Simulation summary

LAK ΔSCF on r2SCAN geometries run on HfO2 (monoclinic, (010) orientation) between TiN(001) electrode layers, O atom (bonded to 3 Hf at 2.06 to 2.25 Å and 1 La at 2.38 Å; bonded to the added La; 4.4 Å into the monoclinic HfO2(010) from the electrode's outer plane) at La on Hf's site (2.8 Å into the monoclinic HfO2(010) from the electrode's outer plane) in a stack (remark: atoms' shifts narrowly missed their lab check; one small model of the interface; the stack has a lower, rebuilt form; the shift's zero is unsure by a few tenths of an eV) finished: O 1s binding energy shift referenced to the average in defect-free monoclinic HfO2(010) at 3–5.5 Å from the metal = -0.13 eV
HSE06 run on monoclinic hafnium oxide in P21/c, monoclinic, Mo interstitial (Mo_i), energetically preferred configuration in each charge state (remark: not checked against measurements) finished: V_rel (q = +2, E_F = VBM) = 8.3 Å3, relaxation volume at charge +2, Fermi level at the bottom of the conduction band = 8.5 Å3
PBE0-D3(BJ)//ωB97X-D3(BJ) run on gaseous Si(OMe)3(StBu), name: (tert-butanethiolato)trimethoxysilane (remark: not checked against measurements) finished: VIE = 8.65 eV, adiabatic ionisation potential (AIP) = 8.12 eV, adiabatic electron affinity (optimised anion fragmented but still loosely held together) = 0.42 eV, vertical detachment energy of the anion (weakly bound fragments) = 3.29 eV
r2SCAN-D4//ωB97X-D3(BJ) run on gaseous TaF5(thf), name: pentafluoro(tetrahydrofuran)tantalum (remark: not checked against measurements) finished: VIE = 10.86 eV, adiabatic IP (cation fragments into a weakly bound complex) = 9.86 eV, AEA = 0.10 eV, anion VDE = 1.01 eV